Simulation summary

Within r²SCAN, K2Li14Zr3O14 (Immm, no. 71) is found to have a percent expansion of the a axis for 1% volume expansion of 0.21, a percent change in lattice parameter b per 1% change in volume of 0.43 and a Δc/c (%) per 1% ΔV/V of 0.36. Within r²SCAN, tetragonal lanthanum oxide fluoride is found to have a percent expansion of the a axis for 1% volume expansion of 0.32 and a Δc/c (%) per 1% ΔV/V of 0.37. Ba(O2)3 (C2/c, no. 15) was studied in r²SCAN, where its percent expansion of the a axis for 1% volume expansion equals 0.29, its percent change in lattice parameter b per 1% change in volume equals 0.64 and its Δc/c (%) per 1% ΔV/V equals 0.07. Within r²SCAN, zinc zirconate (ZnZrO3) (R-3c, no. 167) is found to have a percent expansion of the a axis for 1% volume expansion of 0.21 and a Δc/c (%) per 1% ΔV/V of 0.58. Within r²SCAN, palladium diphosphide (PdP2) (C2/c, no. 15) is found to have a percent expansion of the a axis for 1% volume expansion of 0.60, a percent change in lattice parameter b per 1% change in volume of 0.14 and a Δc/c (%) per 1% ΔV/V of 0.17. orthorhombic nickel monogermanide (Pnma, no. 62) was studied in r²SCAN, where its percent expansion of the a axis for 1% volume expansion equals 0.19, its percent change in lattice parameter b per 1% change in volume equals 0.35 and its Δc/c (%) per 1% ΔV/V equals 0.46. Within r²SCAN+rVV10, MgHgCd2S4 (I-42m) is found to have a percent expansion of the a axis for 1% volume expansion of 0.35 and a Δc/c (%) per 1% ΔV/V of 0.31. Within r²SCAN, lanarkite (dilead oxide sulfate) is found to have a percent expansion of the a axis for 1% volume expansion of 0.20, a percent change in lattice parameter b per 1% change in volume of 0.33 and a Δc/c (%) per 1% ΔV/V of 0.35.